[r2SCAN] amorphous indium gallium zinc oxide with an atomic ratio of In:Ga:Zn = 3:1:1, In atom (neighbours O at 2.05, 2.12, 2.14, 2.17, 2.23 and 2.63 Å; nearest metal In at 3.13 Å; 2.89 Å from the defect) at interstitial H (charge +1; as a hydroxyl; nearest metals In at 2.3 Å, In at 2.6 Å, In at 2.7 Å, In at 2.9 Å and In at 3.3 Å) (remark: such values missed their lab check, which had only other elements; a learned potential made the glass; includes a lasting rearrangement of the glass): QCC C_Q for In-115 = 209 MHz, EFG asymmetry parameter η = 0.69